clean Si(001)-2×1, neutral Te atom on Si's site, 2.36 nm² cell
functional: rev-vdW-DF2//r2SCAN+rVV10
remark: r2SCAN+rVV10 missed its lab check; a structure isn't fully relaxed; may include the trapping of the dopant's carrier
second-layer (first subsurface layer) segregation energy, referenced to the ninth layer, negative if favourable: -1.17 eV

clean Si(001)-2×1, with its top layer of Sb, neutral S atom on Si's site, 2.36 nm² cell
functional: RPBE//r2SCAN+rVV10
remark: r2SCAN+rVV10 missed its lab check; may include the trapping of the dopant's carrier; the dopant has lost some of that site's bonds
second-layer (first subsurface layer) segregation energy, referenced to the ninth layer, negative if favourable: -0.82 eV
E(layer 4, between dimer rows) − E(layer 9): 0.03 eV